Relaxed structures from a DFT study of interstitial Zn at the As core of the 30° Shockley partial in AlAs (F-43m)

They can include metastable forms and reference structures, such as a clean host or a free molecule. Learned potentials proposed many of the starting structures, and made any amorphous part.

The defect in the dipole's cell (Al288As288Zn, charge +2), relaxed in r2SCAN:
577
Lattice="21.4726 -19.6914 0.9582 20.3661 19.6914 -0.876 0 0 16.0645" pbc="T T T"
As 12.512 9.414 -0.376
Al 14.849 10.223 -0.256
Al 28.769 10.238 -0.309
As 17.217 6.143 -0.204
As 24.186 6.136 -0.168
Al 19.54 6.954 -0.17
Al 26.491 6.959 -0.226
As 19.513 9.412 -0.188
As 26.465 9.41 -0.231
Al 21.832 10.227 -0.182
As 14.874 12.691 -0.236
As 21.835 12.685 -0.151
Al 17.208 13.503 -0.16
Al 24.149 13.503 -0.178
As 21.947 2.857 -0.084
Al 17.287 3.688 -0.135
Al 24.25 3.682 -0.109
As 17.269 15.968 -0.076
As 24.174 15.962 -0.105
Al 15.232 0.417 0.04
Al 22.082 0.404 0.046
Al 19.605 16.803 -0.048
As 12.981 -0.455 0.118
Al 26.914 -2.875 0.236
Al 13.012 -2.917 0.274
As 29.34 -6.96 0.387
As 31.687 -3.613 0.375
Al 10.742 -6.295 0.465
Al 31.667 -6.112 0.478
As 10.773 -3.881 0.477
As 8.403 -7.012 0.596
Al 6.109 -2.893 0.717
Al 34.05 -2.903 0.778
As 6.172 -0.424 0.862
Al 3.923 0.44 0.954
As 34.322 -0.431 1.101
As 41.255 -0.424 1.066
Al 38.968 0.42 1.118
As 4.236 2.885 1.202
Al 6.599 3.679 1.276
Al 34.606 3.786 1.431
As 6.654 6.141 1.373
Al 32.256 0.67 1.522
As 34.596 6.218 1.495
As 32.28 3.045 1.643
Al 9 6.926 1.554
Al 11.345 10.25 1.611
As 11.438 2.814 1.663
As 13.706 6.135 1.709
Al 29.952 7.01 1.665
As 29.942 9.451 1.682
As 9.569 -0.614 1.837
Al 13.761 3.675 1.785
Al 27.694 3.708 1.827
As 20.706 6.135 1.846
As 27.659 6.158 1.78
Al 16.037 6.952 1.791
Al 23.019 6.953 1.838
As 16.021 9.413 1.764
As 22.991 9.408 1.823
Al 18.349 10.226 1.818
Al 25.303 10.223 1.785
As 18.364 12.688 1.848
As 25.297 12.676 1.814
As 18.46 2.863 1.895
As 25.413 2.859 1.908
Al 20.774 3.68 1.91
Al 20.689 13.507 1.868
As 20.739 15.968 1.949
Al 23.061 16.804 1.931
Al 25.573 0.408 2.035
As 16.315 -0.415 2.095
As 23.273 -0.421 2.059
As 30.194 -0.411 2.051
Al 11.758 0.395 2.052
Al 18.615 0.411 2.055
As 18.761 -16.812 2.193
Al 21.083 -15.98 2.161
As 21.146 -13.521 2.241
As 21.088 -3.689 2.185
Al 16.442 -2.871 2.207
Al 23.403 -2.877 2.193
Al 16.546 -12.674 2.294
Al 23.471 -12.703 2.254
As 16.537 -10.225 2.326
As 23.495 -10.242 2.282
Al 18.854 -9.414 2.282
Al 25.823 -9.432 2.328
As 18.829 -6.959 2.267
As 25.819 -6.966 2.302
Al 14.185 -6.162 2.343
Al 21.145 -6.146 2.252
As 14.144 -3.706 2.297
As 28.117 -3.683 2.285
Al 30.45 -2.877 2.337
Al 28.148 -6.155 2.373
Al 9.557 -2.998 2.416
As 30.494 -10.285 2.47
Al 11.897 -9.448 2.457
As 11.885 -7.005 2.488
As 32.836 -6.957 2.518
Al 7.238 -6.204 2.616
Al 35.179 -6.176 2.72
As 7.251 -3.757 2.675
As 35.228 -3.701 2.799
Al 7.509 0.406 2.785
Al 37.586 -2.895 2.893
As 2.836 -0.423 2.967
Al 0.549 0.422 3.021
As 37.761 -0.426 3.095
Al 35.498 0.467 3.149
As 7.815 2.826 3.274
As 35.675 2.907 3.427
Al 33.443 7.004 3.53
Al 10.186 3.589 3.604
As 10.181 6.074 3.59
As 12.513 9.412 3.642
Al 31.086 3.799 3.676
As 31.119 6.226 3.663
Al 12.511 6.933 3.695
Al 28.775 10.25 3.7
As 14.948 2.856 3.83
As 28.843 2.894 3.85
As 17.212 6.134 3.813
As 24.187 6.139 3.845
Al 19.536 6.95 3.848
Al 26.49 6.969 3.792
As 19.514 9.409 3.828
As 26.469 9.42 3.783
Al 14.846 10.228 3.76
Al 21.834 10.227 3.835
As 14.867 12.7 3.782
Al 24.161 13.51 3.838
As 21.946 2.858 3.928
Al 17.277 3.677 3.884
Al 24.245 3.686 3.906
As 21.845 12.687 3.865
Al 17.203 13.506 3.855
As 17.255 15.971 3.941
As 24.212 15.972 3.911
Al 22.094 0.405 4.047
Al 28.995 0.458 4.032
Al 19.591 16.802 3.966
As 19.798 -0.419 4.059
As 26.729 -0.426 4.074
Al 15.1 0.409 4.07
As 22.222 -16.81 4.162
Al 17.634 -15.97 4.217
Al 24.556 -15.983 4.176
As 17.61 -3.695 4.212
As 24.585 -3.695 4.222
Al 19.916 -2.873 4.183
As 12.777 -0.431 4.165
As 17.674 -13.514 4.292
As 24.627 -13.524 4.263
Al 19.995 -12.695 4.257
Al 26.962 -12.716 4.33
As 20.006 -10.237 4.287
As 26.993 -10.249 4.349
Al 15.378 -9.423 4.346
Al 22.328 -9.424 4.287
As 15.355 -6.972 4.337
As 22.312 -6.964 4.268
Al 24.636 -6.157 4.296
Al 17.665 -6.15 4.276
Al 12.961 -2.884 4.292
Al 26.906 -2.884 4.263
As 13.069 -10.252 4.436
As 29.337 -6.962 4.407
As 31.686 -3.624 4.413
Al 29.328 -9.442 4.455
Al 10.696 -6.16 4.483
Al 31.667 -6.124 4.501
As 10.659 -3.685 4.492
As 8.396 -6.994 4.609
Al 6.167 -2.898 4.726
Al 34.047 -2.896 4.808
As 6.396 -0.433 4.835
Al 4.072 0.415 4.946
As 34.296 -0.419 5.129
As 41.196 -0.423 5.076
Al 38.906 0.423 5.135
As 4.262 2.871 5.212
Al 6.614 3.673 5.276
As 6.662 6.138 5.38
Al 34.597 3.783 5.476
As 34.592 6.216 5.526
Al 9.004 6.926 5.564
Al 11.346 10.25 5.628
Al 32.245 0.671 5.672
As 11.402 2.793 5.695
As 32.268 3.049 5.681
As 13.697 6.12 5.729
Al 29.944 7.017 5.686
As 29.939 9.456 5.691
Al 13.742 3.654 5.807
As 27.653 6.162 5.795
Al 16.03 6.944 5.806
As 16.018 9.408 5.777
As 22.991 9.405 5.84
Al 18.347 10.223 5.832
Al 25.303 10.22 5.802
As 25.295 12.672 5.834
As 18.464 2.861 5.908
As 25.399 2.86 5.922
Al 20.778 3.678 5.926
Al 27.678 3.714 5.861
As 20.708 6.134 5.862
Al 23.021 6.95 5.855
As 18.365 12.686 5.859
Al 20.689 13.507 5.878
Al 23.063 16.808 5.932
Al 18.626 0.409 6.044
As 20.742 15.969 5.954
As 16.33 -0.421 6.056
As 23.242 -0.427 6.073
As 30.168 -0.421 6.077
Al 25.53 0.407 6.056
As 18.746 -16.812 6.213
Al 21.072 -15.981 6.178
As 21.081 -3.693 6.204
Al 16.441 -2.875 6.207
Al 23.394 -2.881 6.211
Al 11.649 0.384 6.216
As 21.14 -13.522 6.258
Al 16.542 -12.676 6.318
Al 23.466 -12.701 6.27
As 16.534 -10.227 6.347
As 23.491 -10.242 6.298
Al 18.851 -9.416 6.301
Al 25.821 -9.434 6.347
As 18.824 -6.962 6.286
As 25.815 -6.969 6.319
Al 14.187 -6.167 6.346
Al 21.141 -6.15 6.27
As 14.143 -3.712 6.28
As 28.108 -3.687 6.308
Al 11.895 -9.451 6.446
As 11.886 -7.009 6.443
Al 28.143 -6.159 6.394
Al 30.441 -2.884 6.376
As 30.496 -10.286 6.485
As 32.836 -6.958 6.54
Al 7.236 -6.212 6.64
Al 9.541 -2.997 6.6
Al 35.175 -6.162 6.741
As 7.236 -3.768 6.722
As 35.216 -3.686 6.832
Al 37.576 -2.888 6.913
As 2.852 -0.416 6.919
Al 0.557 0.422 6.99
Al 7.387 0.43 6.956
As 9.564 -0.604 7.146
As 37.726 -0.422 7.124
Al 35.444 0.452 7.244
As 7.781 2.854 7.305
As 35.662 2.899 7.463
Al 10.166 3.601 7.627
As 10.174 6.082 7.609
Al 33.429 7.019 7.557
Al 31.078 3.808 7.722
As 31.107 6.239 7.677
Al 12.508 6.935 7.711
As 12.513 9.412 7.659
Al 28.769 10.238 7.717
As 14.967 2.857 7.843
As 17.218 6.14 7.827
Al 26.49 6.96 7.817
As 19.513 9.41 7.843
As 26.465 9.41 7.802
Al 14.847 10.227 7.772
As 14.872 12.696 7.79
As 21.945 2.855 7.949
As 28.833 2.891 7.86
Al 17.286 3.685 7.897
Al 24.247 3.68 7.933
As 24.185 6.134 7.865
Al 19.54 6.952 7.863
Al 21.833 10.225 7.851
As 21.835 12.684 7.881
Al 17.207 13.507 7.867
Al 24.149 13.502 7.853
As 17.267 15.97 7.947
As 24.174 15.961 7.928
Al 28.948 0.448 8.039
Al 19.602 16.805 7.975
As 12.974 -0.456 8.139
As 19.774 -0.417 8.079
As 26.685 -0.427 8.073
Al 15.228 0.414 8.068
Al 22.078 0.401 8.071
As 22.225 -16.812 8.169
Al 17.616 -15.975 8.239
Al 24.56 -15.985 8.18
As 17.597 -3.69 8.227
As 24.577 -3.7 8.238
Al 19.906 -2.872 8.199
As 17.671 -13.519 8.311
As 24.628 -13.526 8.271
Al 19.99 -12.699 8.275
Al 26.966 -12.725 8.341
As 20.005 -10.241 8.304
Al 22.326 -9.427 8.304
As 22.309 -6.969 8.284
Al 24.631 -6.159 8.313
Al 17.657 -6.147 8.292
Al 13.013 -2.916 8.304
Al 26.893 -2.879 8.283
As 26.994 -10.257 8.364
Al 15.37 -9.417 8.364
As 15.344 -6.964 8.355
As 29.337 -6.965 8.425
As 31.69 -3.622 8.436
As 13.054 -10.227 8.452
Al 29.328 -9.445 8.471
Al 10.742 -6.294 8.492
Al 31.665 -6.114 8.519
As 10.771 -3.88 8.491
As 8.403 -7.013 8.624
Al 6.108 -2.894 8.741
Al 34.043 -2.829 8.843
As 6.165 -0.423 8.893
Al 3.918 0.441 8.982
As 41.243 -0.421 9.071
Al 38.949 0.417 9.127
As 34.177 -0.369 9.193
As 4.234 2.885 9.235
Al 6.596 3.681 9.303
As 6.654 6.142 9.406
Al 34.542 3.768 9.502
As 34.588 6.208 9.539
Al 9 6.926 9.585
Al 11.345 10.252 9.645
As 11.438 2.82 9.695
As 32.235 3.028 9.678
As 13.707 6.135 9.742
Al 29.944 7.025 9.706
As 29.939 9.463 9.711
Al 13.766 3.676 9.815
As 27.659 6.152 9.816
Al 16.038 6.952 9.821
As 16.021 9.414 9.792
Al 18.349 10.227 9.848
Al 25.305 10.223 9.819
As 25.297 12.678 9.847
As 9.569 -0.602 9.873
As 18.463 2.862 9.927
As 25.415 2.859 9.946
Al 20.777 3.679 9.946
Al 27.706 3.697 9.895
As 20.709 6.135 9.879
Al 23.022 6.951 9.873
As 22.992 9.407 9.856
As 18.363 12.689 9.877
Al 20.686 13.508 9.897
As 30.075 -0.438 10.013
As 20.734 15.969 9.976
Al 23.053 16.805 9.958
As 16.328 -0.417 10.118
As 23.25 -0.425 10.092
Al 11.789 0.411 10.078
Al 18.627 0.411 10.086
Al 25.544 0.405 10.081
As 18.753 -16.816 10.222
Al 21.074 -15.982 10.189
As 21.08 -3.693 10.217
Al 16.448 -2.872 10.238
Al 23.394 -2.88 10.227
As 21.142 -13.525 10.272
Al 16.534 -12.68 10.333
Al 23.467 -12.707 10.284
As 23.49 -10.247 10.314
Al 18.85 -9.418 10.315
As 18.825 -6.963 10.298
As 25.809 -6.977 10.334
Al 21.141 -6.15 10.285
As 14.149 -3.706 10.325
As 28.092 -3.701 10.321
Al 32.203 0.676 10.334
As 16.534 -10.229 10.359
Al 25.818 -9.439 10.361
Al 14.19 -6.164 10.376
Al 28.134 -6.163 10.408
Al 9.555 -3.031 10.43
Al 30.408 -2.851 10.366
As 30.495 -10.285 10.503
Al 11.898 -9.449 10.49
As 11.889 -7.006 10.514
As 32.839 -6.957 10.554
Al 7.239 -6.207 10.646
Al 35.181 -6.167 10.747
As 7.245 -3.755 10.71
As 35.239 -3.699 10.825
Al 7.471 0.419 10.828
Al 37.594 -2.888 10.922
As 2.817 -0.421 10.985
Al 0.534 0.423 11.035
As 37.804 -0.43 11.115
Al 35.513 0.388 11.188
As 7.81 2.829 11.307
As 35.666 2.862 11.456
Al 10.184 3.59 11.636
As 10.18 6.073 11.623
Al 33.434 7.011 11.566
Al 31.137 3.838 11.721
As 31.106 6.265 11.7
Al 12.511 6.933 11.727
As 12.513 9.411 11.675
Al 28.776 10.249 11.736
As 17.214 6.137 11.845
Al 26.496 6.966 11.828
As 26.47 9.419 11.818
Al 14.847 10.225 11.789
As 14.87 12.693 11.806
As 14.954 2.859 11.863
As 28.891 2.864 11.881
Al 17.283 3.68 11.916
Al 24.252 3.683 11.946
As 24.191 6.138 11.881
Al 19.538 6.952 11.879
As 19.514 9.411 11.859
Al 21.834 10.229 11.867
As 21.842 12.69 11.897
Al 17.204 13.505 11.886
Al 24.159 13.51 11.87
As 24.201 15.974 11.942
As 21.951 2.859 11.965
As 17.259 15.967 11.97
Al 19.592 16.802 11.997
As 19.803 -0.418 12.098
As 26.7 -0.425 12.113
Al 15.146 0.416 12.102
Al 22.099 0.405 12.091
Al 28.993 0.393 12.057
As 22.217 -16.81 12.189
Al 17.606 -15.983 12.244
Al 24.55 -15.98 12.205
As 17.613 -3.694 12.245
Al 19.919 -2.872 12.217
As 12.816 -0.426 12.198
As 17.672 -13.523 12.322
As 24.625 -13.522 12.294
Al 19.99 -12.7 12.288
As 20.004 -10.241 12.319
Al 22.325 -9.427 12.319
As 22.308 -6.968 12.301
Al 24.631 -6.159 12.328
Al 17.669 -6.149 12.309
As 24.575 -3.7 12.255
Al 12.984 -2.89 12.324
Al 26.892 -2.876 12.295
Al 26.961 -12.714 12.362
As 26.995 -10.247 12.381
Al 15.381 -9.421 12.379
As 15.359 -6.97 12.37
As 29.344 -6.956 12.437
As 31.704 -3.597 12.426
As 13.073 -10.244 12.469
Al 29.33 -9.437 12.487
Al 10.703 -6.189 12.516
Al 31.67 -6.094 12.526
As 10.671 -3.698 12.523
Zn 9.692 -0.725 12.508
As 8.396 -6.992 12.642
Al 6.152 -2.896 12.759
Al 34.083 -2.865 12.835
As 6.338 -0.423 12.87
Al 32.288 0.675 12.932
Al 4.02 0.423 12.979
As 41.218 -0.425 13.106
As 34.426 -0.447 13.23
Al 38.936 0.419 13.154
As 4.251 2.875 13.244
Al 6.606 3.675 13.31
As 6.659 6.139 13.413
Al 34.578 3.775 13.484
As 34.602 6.214 13.55
Al 9.002 6.926 13.597
As 11.41 2.805 13.728
As 32.293 3.005 13.694
Al 29.946 7.026 13.721
As 29.939 9.464 13.733
Al 11.344 10.254 13.658
Al 13.754 3.661 13.841
As 13.699 6.124 13.761
As 27.66 6.152 13.829
Al 16.033 6.947 13.838
As 16.018 9.409 13.809
Al 25.303 10.221 13.834
As 18.467 2.864 13.942
Al 27.711 3.696 13.867
As 20.709 6.136 13.894
Al 23.023 6.952 13.886
As 22.991 9.407 13.872
Al 18.347 10.224 13.864
As 18.363 12.687 13.893
As 25.294 12.674 13.866
Al 20.687 13.508 13.912
As 25.419 2.86 13.96
Al 20.779 3.681 13.959
As 20.737 15.97 13.989
Al 23.057 16.809 13.969
As 16.343 -0.42 14.098
As 23.255 -0.423 14.123
As 30.305 -0.359 14.061
Al 18.636 0.412 14.083
Al 25.55 0.406 14.102
As 18.75 -16.813 14.234
Al 21.07 -15.979 14.206
As 21.084 -3.691 14.24
Al 16.448 -2.876 14.242
Al 23.398 -2.878 14.246
As 21.142 -13.521 14.288
Al 16.544 -12.674 14.344
Al 23.466 -12.698 14.301
As 23.494 -10.238 14.33
Al 18.854 -9.414 14.333
As 18.827 -6.959 14.32
As 25.821 -6.963 14.349
Al 21.144 -6.147 14.304
As 14.149 -3.713 14.318
As 28.125 -3.674 14.327
Al 11.696 0.414 14.262
As 16.539 -10.224 14.379
Al 25.823 -9.428 14.378
Al 14.193 -6.169 14.379
Al 28.15 -6.144 14.418
Al 30.446 -2.807 14.359
As 30.495 -10.285 14.517
Al 11.898 -9.451 14.479
As 11.891 -7.009 14.483
As 32.836 -6.953 14.564
Al 7.236 -6.214 14.676
Al 9.54 -3.031 14.651
Al 35.182 -6.181 14.77
As 7.229 -3.766 14.752
As 35.24 -3.715 14.85
Al 37.592 -2.891 14.947
As 2.838 -0.416 14.967
Al 0.549 0.423 15.034
Al 7.358 0.441 14.98
As 9.562 -0.597 15.165
As 37.813 -0.431 15.168
Al 35.552 0.451 15.209
As 7.783 2.855 15.334
As 35.688 2.898 15.467
As 10.174 6.082 15.64
Al 33.437 7.022 15.57
Al 10.171 3.602 15.668
Al 31.115 3.794 15.681
As 31.121 6.229 15.707
Al 12.508 6.936 15.743
As 14.969 2.859 15.878
As 28.866 2.894 15.892
Al 29.046 0.45 16.008
As 19.777 -0.415 16.121
As 26.763 -0.418 16.114
As 22.221 -16.81 16.202
Al 24.556 -15.982 16.216
Al 19.909 -2.87 16.234
Al 17.634 -15.971 16.264
As 17.68 -13.515 16.339
As 24.627 -13.523 16.304
Al 19.998 -12.694 16.306
As 20.011 -10.237 16.336
Al 22.331 -9.421 16.336
As 22.317 -6.962 16.317
Al 24.64 -6.152 16.343
Al 17.66 -6.145 16.326
As 17.599 -3.688 16.264
As 24.593 -3.691 16.27
Al 26.965 -12.722 16.375
As 26.995 -10.253 16.395
Al 15.373 -9.415 16.394
As 15.346 -6.962 16.389
As 13.057 -10.225 16.485
Al 29.329 -9.441 16.502
